{"formula": "bare m-HfO2(-111) surface", "case": "ordered monolayer of the carboxylic acid C19H38O2 (R-COOH → RCOO* + H*, R = octadecyl, H* on a surface anion)", "xc": "BEEF-vdW on rev-vdW-DF2 geometries", "remark": "this kind of calculation missed its lab check", "packing density with the lowest energy per molecule (out of 2.29 and 4.58) [molecules/nm²]": 2.29}
{"formula": "bare Cu(100)", "case": "ordered monolayer of the thiol C10H5F17S (R-SH → RS* + ½ H2, R = 1H,1H,2H,2H-perfluorodecyl)", "xc": "optB88-vdW on rev-vdW-DF2 geometries", "remark": "this kind of calculation missed its lab check; without the metal adatoms that real thiolates bind", "packing density with the lowest energy per molecule (out of 2.25, 2.63 and 3.16) [molecules/nm²]": 2.63}
{"formula": "bare Ru(0001) substrate", "case": "ordered monolayer of the alcohol C12H26O (R-OH → RO* + ½ H2, R = dodecyl)", "xc": "optB88-vdW on rev-vdW-DF2 geometries", "remark": "this kind of calculation missed its lab check", "packing density with the lowest energy per molecule (out of 3.97, 4.54 and 5.29) [molecules/nm²]": 3.97}
{"formula": "bare Mo(110) substrate", "case": "ordered monolayer of the thiol C12H23F3S (R-SH → RS* + ½ H2, R = 12,12,12-trifluorododecyl)", "xc": "BEEF-vdW on rev-vdW-DF2 geometries", "remark": "this kind of calculation missed its lab check", "packing density with the lowest energy per molecule (out of 3.58, 4.09 and 4.77) [molecules/nm²]": 3.58}
{"formula": "bare α-Al2O3(0001) slab", "case": "ordered monolayer of the sulfonic acid C12H26O3S (R-SO3H → RSO3* + H*, R = dodecyl, H* on a surface anion)", "xc": "optB88-vdW on rev-vdW-DF2 geometries", "remark": "this kind of calculation missed its lab check", "packing density with the lowest energy per molecule (out of 2.56, 3.41 and 5.11) [molecules/nm²]": 3.41}
{"formula": "bare m-WO3(001) surface", "case": "ordered monolayer of the thiol C6H5F9S (R-SH → RS* + H*, R = 1H,1H,2H,2H-perfluorohexyl, H* on a surface anion)", "xc": "r2SCAN+rVV10 on rev-vdW-DF2 geometries", "remark": "this kind of calculation missed its lab check; at one density or more, protons moved, so the layer isn't quite the equation's product", "packing density with the lowest energy per molecule (out of 1.84 and 3.69) [molecules/nm²]": 3.69}